Computed values

1. AlY2LaC (space group P4/mmm): r2SCAN (remark: doubtful: the cell and its end members may not have kept one structure) energy of mixing from Y3AlC and La3AlC in the Pm-3m structure 43.09 meV/atom